At the rev-vdW-DF2 level, Mo(CO)6 on H/Mo(110) at an H precoverage of 4.6 atoms/nm² (lateral cell area: 1.75 nm²) shows a Bader net charge Q_ads of -3.04 e, a change in surface work function after adsorption of 0.29 eV and a highest-frequency harmonic mode of the adsorbate of 2020 1/cm.